Cu substituting for Si at the Σ11 (113)[1-10] symmetric tilt grain boundary in fluorite CoSi2, substituting on the most compressed Si site, one solute atom per 0.94 nm² by r2SCAN (remark: not checked against measurements) → segregation energy relative to a substitutional site in bulk CoSi₂ (negative = favorable segregation) -1.27 eV